{"formula": "a-SiO2 with an OH site density of 4.1 sites/nm²", "case": "reaction O-H* + Hf(NMe2)4 → O-Hf(NMe2)3* + HNMe2 (Hf(NMe2)4 = tetrakis(dimethylamido)hafnium) at a full inhibitor layer of butyl(dimethylamino)dimethylsilane (bound by SiMe2(nBu)(NMe2) + H* → SiC6H15* + C2H7N; 2.1 per nm²), 1.45 nm² cell, gas at 10 Pa", "xc": "transition-state theory on HSE06-D3(BJ)//r2SCAN+rVV10", "remark": "not checked against measurements; from a constrained structure, not a true saddle; one patch of a glass that a learned potential made; the slab has a lower form; the true top may be higher; with estimated vibrations", "Arrhenius activation energy for reaction from the adsorbed state (250 °C) [eV]": 1.17, "log k (base 10, k in s⁻¹) for the surface reaction from the adsorbed state at 250 °C": -1.4, "log10 kr (reverse reaction, kr in s⁻¹) at 250 °C": 1.4, "log10 of the reactive sticking probability at 250 °C": -12.8}
{"formula": "a-InGaZnO4 (low density, 5.53 g/cc)", "case": "O atom (bonded to 1 Ga and 2 Zn; 3.20 Å from the defect) at an O vacancy holding one H (charge -1; as H on metal; the missing O was bonded to 1 Ga and 2 Zn; nearest metals Zn at 1.8 Å, Zn at 2.5 Å, Ga at 2.7 Å, Zn at 3.4 Å and Ga at 3.8 Å)", "xc": "DFT (r2SCAN)", "remark": "such values missed their lab check; a learned potential made the glass; metals trap two of the electrons, and in HSE06 such forms are almost never as stable as charge +1", "¹⁷O quadrupolar coupling constant C_Q [MHz]": 5.33, "EFG asymmetry parameter η": 0.41}